Calculated properties

Within HSE06, Hf on Al's site next to a vacancy of N in wurtzite AlN in P63mc (charge 0, spin 1, about Cs symmetry, nucleus: Al with 3 N at 1.89 to 1.92 Å, 2.84 Å from the atom with the most spin) is found to have a quadrupole coupling eQVzz/h of ²⁷Al of 6.58 MHz, a field-gradient asymmetry η of 0.01, a net spin on the atom (in its Voronoi cell) of 0.220 electrons, a net s spin on the atom (in its PAW sphere) of 0.018 electrons, a net p spin on the atom (in its PAW sphere) of 0.040 electrons and a net d spin on the atom (in its PAW sphere) of 0.012 electrons.
The Ca-Ge pair (Ca_Al–Ge_Al) in alpha-aluminum(III) oxide (charge -1, spin 1/2, about C3 symmetry, nucleus: Al with 6 O at 1.82 to 1.99 Å, 2.83 Å from the atom with the most spin, mean of 3 alike) was studied in DD-PBE0 on HSE06 geometries (remark: this charge is never the stable one), where its quadrupole coupling eQVzz/h of ²⁷Al equals 3.63 MHz and its net spin on the atom (in its Voronoi cell) equals -0.001 electrons.